Simulation summary

InGaZnO4 (amorphous), Zn atom (bonded to 3 O at 1.87 to 1.91 Å), defect-free, melt-quenched sample 4 by LAK on r2SCAN geometries (remark: such values missed their lab check; a learned potential made the glass) → C_Q(⁶⁷Zn) 54.4 MHz